BiO2 (bismuth oxide) (C2/c, No. 15), temp. 600 K
functional: r2SCAN
a-axis phonon thermal conductivity κph: 2.6 W/m·K
lattice thermal conductivity along the b axis: 2.1 W/m·K
κL along c: 2.8 W/m·K

orthorhombic PdS2 (Pbca, No. 61), temp. 300 K
functional: r2SCAN+rVV10
κ-weighted median phonon group velocity for transport along the most conductive direction: 2.9 km s⁻¹
median phonon scattering time for heat-carrying modes in the direction of best heat conduction: 25 ps

K2MgC2O6 (R-3m, No. 166)
functional: r2SCAN
frequency of the highest polar LO mode: 1569 cm⁻¹

CaSiF6 (Fm-3m), holes
functional: HSE06+SOC
remark: The holes are so heavy that they may hop rather than move in bands, which the calculation assumes
thermopower at 300 K for a doping level of 1e+18 cm⁻³: 843 μV/K
thermopower at 300 K for a doping level of 1e+19 cm⁻³: 645 μV/K
thermopower at 300 K for a doping level of 1e+20 cm⁻³: 446 μV/K
thermopower at 300 K for a doping level of 1e+21 cm⁻³: 248 μV/K

BaCa6O17P4 (R-3m, No. 166)
functional: r2SCAN
shortest P–O bond length: 1.53 angstrom
shortest Ca–O bond length: 2.36 angstrom
shortest Ba–O bond length: 2.82 angstrom

K3NaTh2O6 (potassium sodium thorium oxide) (C2/c, No. 15)
functional: r2SCAN
ν of the strongest IR band: 252 cm⁻¹
highest infrared intensity among the vibrational modes: 1392 km/mol
sum of IR intensities: 7504 km/mol
frequency of the highest polar LO mode: 558 cm⁻¹

GaFeTeO6 (P-31c, No. 163)
functional: r2SCAN+U
298 K rms displacement ⟨u_c²⟩^(1/2) of oxygen atoms: 0.070 angstrom
rms thermal displacement of O atoms normal to the c axis at 298 K: 0.067 angstrom

Ga2CuAgTe2Se2 (C2, No. 5)
functional: r2SCAN+rVV10
remark: without LO-TO splitting
ω_max(Γ): 231 cm⁻¹

GaV3O8 (Cm)
functional: r2SCAN+U
net magnetic moment μ: 0.17 Bohr magnetons per atom

Ca3SF3 (R-3)
functional: r2SCAN
upper limit of the phonon spectrum: 414 cm⁻¹
frequency of the uppermost LO branch as q → 0: 409 cm⁻¹
phonon band center: 223 cm⁻¹
first-moment Debye temperature: 427 K
widest gap in the phonon density of states: 0 cm⁻¹
zero-point vibrational energy: 41.4 meV per atom

intermetallic Co3Pt5 (Cmmm, No. 65)
functional: r2SCAN
u_rms(Co) along a at 298 K: 0.066 angstrom
root-mean-square displacement of cobalt atoms along b at 298 K: 0.078 angstrom
298 K rms displacement ⟨u_c²⟩^(1/2) of cobalt atoms: 0.076 angstrom
u_rms(Pt) along a at 298 K: 0.066 angstrom
root-mean-square displacement of platinum atoms along b at 298 K: 0.059 angstrom
298 K rms displacement ⟨u_c²⟩^(1/2) of platinum atoms: 0.060 angstrom

WTe2 (tungsten telluride) (P-6m2, No. 187)
functional: r2SCAN+rVV10
remark: without LO-TO splitting
ω_max(Γ): 247 cm⁻¹

Bi2CuF12 (bismuth copper fluoride) (P-1, No. 2)
functional: r2SCAN+rVV10
average self-force constant of Bi: 603 N/m
average self-force constant of Cu: 227 N/m
average self-force constant of F: 129 N/m

BiInO3 (Pna21)
functional: r2SCAN
remark: signs depend on the cell's orientation
ionic Pockels tensor component r33^ion: 8.27 pm/V
ionic Pockels tensor component r13^ion: 2.12 pm/V
ionic Pockels tensor component r51^ion: 2.00 pm/V
ionic Pockels tensor component r23^ion: 1.97 pm/V
ionic Pockels tensor component r42^ion: -0.46 pm/V

Y2O4 (C2/m, No. 12), CB electrons
functional: HSE06+SOC
thermopower at 300 K for a doping level of 1e+18 cm⁻³: -632 μV/K
thermopower at 300 K for a doping level of 1e+19 cm⁻³: -435 μV/K
thermopower at 300 K for a doping level of 1e+20 cm⁻³: -245 μV/K
thermopower at 300 K for a doping level of 1e+21 cm⁻³: -90 μV/K

Cu3Se2O6F2 (C2/m, No. 12)
functional: HSE06
ion-clamped dielectric constant: 3.44
refractive index: 1.85
optical anisotropy Δn: 0.203
optical reflectivity at photon energies below Eg: 0.090
electronic polarizability: 18.1 Å³ per formula unit

MoYbO4Cl (P-1, No. 2)
functional: r2SCAN
theoretical Eg: 0.60 eV

FePTe (P21/c, No. 14)
functional: r2SCAN+SOC
remark: The undoped crystal's own electrons and holes change the coefficient by 10 μV/K or more up to 10¹⁹ per cm³ at 900 K, and the second set's often at heavier doping and lower temperature too. Those values, of which some even have their sign reversed, hang on the gap, and on giving electrons and holes the same relaxation time. r2SCAN usually makes a gap too narrow
intrinsic carrier concentration at 600 K: 4.3e+16 cm^-3
intrinsic carrier concentration at 900 K: 2.8e+18 cm^-3

Sr3AlP3 (Cmce), at 300 K
functional: r2SCAN+rVV10
a-axis lattice thermal conductivity of a single 100 nm grain: 1.5 W/m·K
single-grain lattice thermal conductivity κl (b axis, 100 nm grain): 1.5 W/m·K
lattice thermal conductivity along the c axis within a single 100 nm grain: 1.6 W/m·K

stibivanite (VSb2O5) (C2/c, No. 15)
functional: r2SCAN+U and HSE06
frequency of the highest polar LO mode: 1024 cm⁻¹

P2Se (P21/m), at 300 K
functional: r2SCAN+rVV10
a-axis lattice thermal conductivity of a single 100 nm grain: 3.0 W/m·K
single-grain lattice thermal conductivity κl (b axis, 100 nm grain): 14 W/m·K
lattice thermal conductivity along the c axis within a single 100 nm grain: 0.93 W/m·K

GaSiTe3 (P-31m, No. 162)
functional: HSE06+SOC
intrinsic Seebeck coefficient along the a axis at 300 K: 247 μV/K
intrinsic Seebeck coefficient along the a axis at 600 K: 55 μV/K
intrinsic Seebeck coefficient along the a axis at 900 K: -45 μV/K
Seebeck coefficient Sc of the undoped material at 300 K: -687 μV/K
Seebeck coefficient Sc of the undoped material at 600 K: -403 μV/K
Seebeck coefficient Sc of the undoped material at 900 K: -252 μV/K

Cu2YLaO2S2 (P4mm, No. 99)
functional: r2SCAN
upper limit of the phonon spectrum: 596 cm⁻¹
frequency of the uppermost LO branch as q → 0: 578 cm⁻¹
phonon band center: 220 cm⁻¹
first-moment Debye temperature: 423 K
widest gap in the phonon density of states: 10 cm⁻¹
zero-point vibrational energy: 41.0 meV per atom

In2Li2SiS6 (Cc, No. 9)
functional: r2SCAN
u_rms(Si) along a at 298 K: 0.094 angstrom
root-mean-square displacement of silicon atoms along b at 298 K: 0.105 angstrom
298 K rms displacement ⟨u_c²⟩^(1/2) of silicon atoms: 0.096 angstrom
u_rms(S) along a at 298 K: 0.117 angstrom
root-mean-square displacement of sulfur atoms along b at 298 K: 0.126 angstrom
298 K rms displacement ⟨u_c²⟩^(1/2) of sulfur atoms: 0.120 angstrom

NbSbO5 (C2/c, No. 15)
functional: r2SCAN
upper limit of the phonon spectrum: 985 cm⁻¹
frequency of the uppermost LO branch as q → 0: 981 cm⁻¹
phonon band center: 397 cm⁻¹
first-moment Debye temperature: 762 K
widest gap in the phonon density of states: 23 cm⁻¹
zero-point vibrational energy: 73.8 meV per atom

CuMo2SbO8 (C2/c), electrons
functional: r2SCAN+SOC
remark: The undoped crystal's own electrons and holes change the coefficient by 10 μV/K or more up to 10¹⁸ per cm³ at 600 K and up to 10²⁰ at 900 K, and the second set's often at heavier doping and lower temperature too. Those values hang on the gap, and on giving electrons and holes the same relaxation time. r2SCAN usually makes a gap too narrow. HSE06 gives these bands a gap of 1.51 eV
thermopower at 900 K for a doping level of 1e+18 cm⁻³: -385 μV/K
thermopower at 900 K for a doping level of 1e+19 cm⁻³: -409 μV/K
thermopower at 900 K for a doping level of 1e+20 cm⁻³: -381 μV/K
thermopower at 900 K for a doping level of 1e+21 cm⁻³: -197 μV/K

Ca2InAlSe5 (calcium indium aluminum selenide) (Cmc21, No. 36), temp. 300 K
functional: r2SCAN+rVV10
50% thermal conductivity accumulation frequency at 100 nm grain size: 56 cm⁻¹
90% thermal conductivity accumulation frequency at 100 nm grain size: 167 cm⁻¹

intermetallic HoRuGa3 (Pm-3m, No. 221)
functional: r2SCAN
dimensionless electron–phonon coupling (EPC) strength λ: 0.41
Σλ_ν/λ for the three lowest phonon branches (ν = 1–3): 16 %
Tc (superconducting, no 4f moments): 0.27 K
anisotropic superconducting Tc neglecting 4f magnetic moments: 0.26 K
McMillan Tc neglecting 4f magnetic moments: 0.32 K
superconducting Tc^AD with 4f magnetism ignored: 0.33 K

SrZnFeP2O8 (P-1, No. 2)
functional: r2SCAN+U and HSE06
εs: 9.0

CuSbAs2 (I-42d, No. 122), valence-band holes
functional: r2SCAN+SOC
remark: The undoped crystal's own electrons and holes change the coefficient by 10 μV/K or more up to 10²⁰ per cm³ at 300 K, up to 10²⁰ at 600 K and up to 10²¹ at 900 K, and the second set's often at heavier doping and lower temperature too. Those values hang on the overlap, and on giving electrons and holes the same relaxation time. r2SCAN can close a real gap. HSE06 gives these bands no gap
maximum PF/τ at 300 K: 7.4 ×10¹⁰ W/(m K² s)
maximum PF/τ at 600 K: 25 ×10¹⁰ W/(m K² s)
maximum PF/τ at 900 K: 43 ×10¹⁰ W/(m K² s)

chalcopyrite Ga0.5Al0.5As
functional: r2SCAN+SOC
intrinsic Seebeck coefficient along the a axis at 900 K: -284 μV/K
Seebeck coefficient Sc of the undoped material at 900 K: -234 μV/K

CdCu2SiSe2S2 (Fmm2, No. 42)
functional: r2SCAN
upper limit of the phonon spectrum: 489 cm⁻¹
frequency of the uppermost LO branch as q → 0: 489 cm⁻¹
phonon band center: 194 cm⁻¹
first-moment Debye temperature: 371 K
widest gap in the phonon density of states: 75 cm⁻¹
zero-point vibrational energy: 36.0 meV per atom